compound	symmetry	case	functional	remark	result	observed
tetragonal V4GaSi	P4/mmm	-	GGA-PBEsol	-	reflectivity R(λ = 589 nm) 55.38 %; refractive index at 589 nm 4.140; refractive index at 193 nm 1.847; k at 193 nm 2.129	-
monoclinic ordered CdSe0.5Te0.5	Cm	(010)-oriented surface, 11.1 Å slab	GGA-PBEsol	-	calculated min. direct gap 1.291 eV	-
tetragonal Fr2SnI4	I4/mmm	(100)-oriented surface, 12.3 Å slab	GGA-PBEsol	-	CBM depth below vacuum 3.33 eV	-
BaCaIr2N2	P-4m2	neutral Ir interstitial, 24-atom cell, from the pure elements	GGA-PBEsol	doubtful	defect formation enthalpy ΔHf 3.32 eV	-
rhombohedral ordered Sn0.0625Ge0.5625Si0.375	R3m	neutral silicon vacancy (V_Si) (site 4 of 6), 48 atoms per supercell	r²SCAN	doubtful: a label or description may not fit the structure that was computed	average displacement of first-nearest-neighbor atoms away from the defect site -0.574 Å; maximum displacement of a host atom from its unrelaxed position 2.061 Å	-
Zr2PdAl	P4/mmm	-	HSE12s	doubtful	avg. Fermi velocity vF 4.320 10⁵ m/s	-
tetragonal YAu2GaAl	P4/nmm	neutral gold vacancy (V_Au) (4-fold site), 30-atom supercell, elemental reference states	AM05	doubtful: it includes the strain energy of another functional's geometry	defect formation enthalpy ΔHf 1.28 eV	-
InGaSeTe	P63mc	-	PET-MAD-S 1.6+D3(BJ) (machine-learned potential)	-	formation enthalpy -0.55 eV atom⁻¹	-
monoclinic ordered Mg0.5Zn2.5Au	C2/m	-	HSE12s+SOC	-	calculated bandgap 0.00 eV	-
monoclinic ordered Cd0.125Hg0.125Zn0.75Te0.875Se0.125	Cm	-	GGA-PBEsol	-	conduction-band effective mass 0.06 mₑ	-
α-AgGaO2	-	hafnium-for-gallium substitution (Hf_Ga), doped with 14.3% hafnium	GGA-PBEsol	-	calculated largest energy gap near the Fermi level 0.695 eV; calculated energy of the lowest unoccupied state relative to the highest occupied state 0.000 eV	undoped AgGaO2 (α, R-3m): band gap 2.4 eV
trigonal TiMoSe2Te2	P3m1	-	r2SCAN+rVV10	-	electronic density of states near the Fermi level (within about 0.4 eV) 0.404 states/eV per atom	-
trigonal ordered Hf1.5Zr0.5WSi3C6	P31m	-	HSE06	-	calculated bandgap 0.00 eV	-
monoclinic SrLa3Ag2Zn2	Cm	-	HSE06	doubtful: the cell and its end members may not have kept one structure	mixing energy relative to Sr2AgZn and La2AgZn in the Amm2 structure 5.370 meV/atom	-
triclinic ordered Cs1.5Rb0.5Li2SiO4	P1	-	MS-PBEl	doubtful: it includes the strain energy of another functional's geometry	formation enthalpy -2.15 eV atom⁻¹	-
Pt5Cu	Cmmm	(010) surface, 17.4 Å film	EAM (force field)	-	surface energy 2.46 J/m²	-